According to HSE06 on r2SCAN geometries, a Ga atom (neighbours O at 1.78, 1.87 and 1.89 Å; nearest metal Ga at 2.77 Å; 1.82 Å from the defect) with the most spin in its sphere at an O vacancy (charge +1; the missing O was bonded to 2 Ga and 2 Zn; nearest metals Ga at 1.8 Å, Ga at 2.0 Å, Zn at 2.5 Å, Zn at 2.5 Å and Zn at 2.8 Å) in amorphous GaZnO_x (Ga/Zn = 2/1) (remark: not checked against measurements; a learned potential made the glass; this method's Ga and In couplings were 30 to 70% too small in two measured radicals; the isotropic part lacks core polarization; this form is never the stable one in HSE06) has an isotropic hyperfine coupling a_iso of gallium-69 of 1141 MHz, a principal hyperfine parameter Aii(⁶⁹Ga), smallest by absolute value of 1090 MHz, a ⁶⁹Ga hyperfine coupling Ayy (intermediate-magnitude principal value) of 1091 MHz and a ⁶⁹Ga hyperfine coupling Azz (largest-magnitude principal value) of 1240 MHz.

At the HSE06 on r2SCAN geometries level, a Ga atom (neighbours O at 1.85, 1.85, 1.88 and 1.90 Å; nearest metal Ga at 2.95 Å; 4.99 Å from the defect) at an O vacancy (charge +1; the missing O was bonded to 3 Ga; nearest metals Ga at 1.7 Å, Ga at 2.1 Å, Ga at 2.4 Å, Ga at 3.2 Å and Ga at 3.4 Å) in amorphous-phase Ga₂O₃ (remark: not checked against measurements; a learned potential made the glass; this method's Ga and In couplings were 30 to 70% too small in two measured radicals; the isotropic part lacks core polarization; this form is never the stable one in HSE06) shows an isotropic hyperfine coupling a_iso of gallium-69 of 102 MHz, a principal hyperfine parameter Aii(⁶⁹Ga), smallest by absolute value of 99.0 MHz, a ⁶⁹Ga hyperfine coupling Ayy (intermediate-magnitude principal value) of 99.0 MHz and a ⁶⁹Ga hyperfine coupling Azz (largest-magnitude principal value) of 107 MHz.